Simulation summary

Calculations on the (111) L12 AuCu3 surface (8.6-Å-thick slab) with DFT-PBEsol yield an average nearest-neighbor distance ⟨d_NN⟩ of 2.586 Å, a geometric slab thickness excluding atomic radii of 6.538 Å and a shortest interatomic distance d_min of 2.558 Å.